First-principles data

r2SCAN+rVV10 with HSE06 band edges gives rhombohedral Ba₃P₂O₈(0001)/cubic GaP(110) a valence offset (film less substrate) of 0.232 eV and a conduction offset (film less substrate) of 5.08 eV.